LiNO3·3H2O [Cmcm], (001) surface, ending in half a plane of Li over O, from the bulk band edges by r²SCAN+rVV10 => electron affinity 2.98 eV
Sr$_{2}$PbO$_{4}$(0 1 0) surface [Pbam], terminated by O over Sr, from the bulk band edges by DFT (r2SCAN) => electron affinity 2.71 eV
low-temperature monoclinic BaBiO$_{3}$(1 0 $\bar{1}$) surface [P2$_{1}$/c], terminated by half a layer of O over O, from the bulk band edges by hybrid DFT (HSE06) => electron affinity 4.10 eV
Bi$_{2}$Ti$_{2}$O$_{7}$(0 1 0) surface [C2/m], terminated by Bi over 2 O, from the bulk band edges by hybrid DFT (HSE06) => electron affinity 2.31 eV
La$_{2}$TeS$_{2}$(01$\bar{1}$1) surface [P$\bar{3}$m1], terminated by S over La, from the bulk band edges by hybrid DFT (HSE06) => electron affinity 3.07 eV
Cu(IO$_{3}$)$_{2}$(0 0 1) surface [P2$_{1}$/m], terminated by 2 O over I, from the bulk band edges by r²SCAN+rVV10 => electron affinity 4.80 eV
Ba2ZnSe3 [Pnma], (001) surface, ending in Ba over Se, from the bulk band edges by r²SCAN+rVV10 => electron affinity 2.16 eV
BaSn2O3 [C2/c], (110) surface, ending in O over 2 Sn, O and Ba2O2, from the bulk band edges by hybrid DFT (HSE06) => electron affinity 2.88 eV
HgCdTe2 [P-4m2], (001) surface, ending in half a plane of Hg over Te, from the bulk band edges by r²SCAN+rVV10 => electron affinity 4.82 eV
InIrSe$_{3}$(2$\bar{1}$$\bar{1}$6) surface [R$\bar{3}$], terminated by Se over Se and In$_{2}$Ir$_{2}$Se$_{2}$, from the bulk band edges by hybrid DFT (HSE06) => electron affinity 4.94 eV
half-Heusler TiCoSb(1 1 1) surface [F$\bar{4}$3m], terminated by Sb over Co, from the bulk band edges by hybrid DFT (HSE06) => electron affinity 3.72 eV
Hg$_{2}$SnS$_{2}$Br$_{2}$(1 0 $\bar{2}$) surface [P2$_{1}$/c], terminated by S over Hg, S and Sn, from the bulk band edges by r²SCAN+rVV10 => electron affinity 3.46 eV
Al$_{5}$O$_{3}$N$_{3}$(0 1 0) surface [Pmm2], terminated by AlN over O, from the bulk band edges by DFT (r2SCAN) => electron affinity 1.53 eV
SrSmCuS$_{3}$(0 0 1) surface [Pnma], terminated by half a layer of Sr over S, from the bulk band edges by hybrid DFT (HSE06) (remark: 4f levels left out) => electron affinity 0.93 eV
CrSn(PO$_{4}$)$_{2}$(0 1 0) surface [P2$_{1}$/m], terminated by 2 O over CrSnP$_{2}$O$_{4}$, from the bulk band edges by hybrid DFT (HSE06) => electron affinity 4.90 eV
double perovskite Ba$_{2}$GdNbO$_{6}$(0 0 1) surface [I4/m], terminated by O over 2 Ba, from the bulk band edges by hybrid DFT (HSE06) => electron affinity 0.27 eV
CaSiN$_{2}$(0 0 1) surface [Pbca], terminated by N over CaSi, N, N, CaSi, N, N and CaSi, from the bulk band edges by hybrid DFT (HSE06) => electron affinity 0.41 eV
Cu$_{6}$Zn$_{3}$Sn$_{3}$Se$_{4}$S$_{8}$(2 0 $\bar{1}$) surface [Cm], terminated by Cu$_{2}$SeS (out of Cu$_{6}$Se$_{4}$S$_{2}$) over Zn$_{3}$Sn$_{3}$S$_{6}$, from the bulk band edges by DFT (r2SCAN) => electron affinity 5.10 eV
Sr$_{2}$CaMoO$_{6}$(1 0 0) surface [Pmmn], terminated by O over O, from the bulk band edges by hybrid DFT (HSE06) => electron affinity 3.43 eV
TlAgSe(0 0 1) surface [Pnma], terminated by Tl over Se, from the bulk band edges by DFT (r2SCAN) => electron affinity 3.32 eV
BaAu2SiSe4 [I222], (001) surface, ending in Au over 2 Se, from the bulk band edges by hybrid DFT (HSE06) => electron affinity 3.71 eV
Zn4P6N12Te [I-43m], (110) surface, ending in half a plane of P over 2 N, from the bulk band edges by DFT (r2SCAN) => electron affinity 2.16 eV
Sr4OCl6 [P63mc], (21-30) surface, ending in Cl over Cl (out of SrOCl), Cl, half a plane of Sr, Sr, 2 Cl, half a plane of Sr, SrO (out of SrOCl) and Cl, from the bulk band edges by r²SCAN+rVV10 => electron affinity 1.32 eV
BaBiO(BO$_{3}$) [Pnma], (1 0 1) surface, terminated by 2 O over O, from the bulk band edges by DFT (r2SCAN) => electron affinity 1.84 eV